DFT results

1. CdMg2O3 in No. 12, biaxial ε_∥ = +1.5%, (100) plane: LDA calculated band gap 1.96 eV